{"formula": "baddeleyite-type HfO2", "case": "N-on-O substitution next to an interstitial Li atom, charge -1, spin 1/2, on the O site with 4 Hf at a mean 2.20 Å, about C1 symmetry, nucleus: Hf with 7 O at 2.11 to 2.26 Å and 1 Li at 2.80 Å, with the most spin", "xc": "DD-PBE0 on HSE06 geometries", "remark": "hardly checked against measurements for such a metal; this charge is never the stable one; the orbital term is left out, and may be large; the isotropic part lacks core polarization", "A_iso(¹⁷⁷Hf) [MHz]": -20.8, "¹⁷⁷Hf anisotropic hyperfine parameter b (A∥ = a + 2b) [MHz]": 6.87}